PET-OMat-S (machine-learned potential) run on Zn3Mg2Se4Te [R3m], neutral Mg vacancy (V_{Mg}) (next to 1 Se and 3 Te), 40-atom supercell, elemental reference states finished: formation energy = 2.69 eV
MS-B86bl run on Zn4Cu4Au [I4/mmm], Hg incorporated on the Zn sublattice (Hg_{Zn}), on 1 of 12 sublattice sites (remark: doubtful: it includes the strain energy of another functional's geometry) finished: substitution energy = 0.75 eV